Crystal, Space group, Case, Functional, Remark, Result, experiment
spinel ZnIn₂O₄, "Fd3̄m, #227", "+2% strain along [111], no Poisson relaxation", PBE, doubtful, harmonic average of the effective mass of holes over crystal directions 1.611 m_0, -
NiAs-type TiAs, "P6₃/mmc, #194", +1.6% biaxial (0001) strain at constant perpendicular cell length, r2SCAN, without LO-TO splitting, ω_max(Γ) 255 cm-1, -
NaNiSe₂, "C2/c, #15", -1% equibiaxial strain in (001), PBEsol, -, lattice constant a 6.803 angstrom; b 9.768 angstrom; c-axis length 5.326 angstrom; D_calc 4.865 g/cm3; mean distance to the closest neighbouring atom 2.469 angstrom; shortest bond length from Ni to its first coordination sphere 2.276 angstrom, -
Zr2Ti3N5, I4/mmm, +1.5% biaxial strain in the (001) plane, PBEsol, -, lattice constant a 3.138 angstrom; c-axis length 21.68 angstrom; D_calc 6.162 g/cm3; mean distance to the closest neighbouring atom 2.127 angstrom; shortest bond length from Zr to its first coordination sphere 2.196 angstrom; first-shell Zr bond distance (max.) 2.219 angstrom, -
Ga₂AlAs₃, "Imm2, #44", +1.6% biaxial (001) strain at constant perpendicular cell length, PET-OMat-S (machine-learned potential), -, lowest optical-branch frequency at the BZ center (negative for an imaginary mode) 78.19 cm-1, -
rhombohedral WS₂, -, -, LDA, -, B0 73 GPa, WS2 (P63/mmc): bulk modulus 61 GPa
InGaAl₂P₄, "R3m, #160", -3% biaxial (0001) strain at constant perpendicular cell length, PBE, -, E(ε) − E(0) 24.69 meV atom⁻¹; average of the two in-plane principal stresses (tension taken as positive) -6.276 GPa, -
CsK₃Hg₄Sb₄, "P2/m, #10", +1.5% axial strain in the [100] direction, PBE, -, lattice constant a 8.640 angstrom; b 4.863 angstrom; c-axis length 10.91 angstrom; D_calc 5.577 g/cm3; mean distance to the closest neighbouring atom 3.181 angstrom; shortest bond length from Hg to its first coordination sphere 2.819 angstrom, -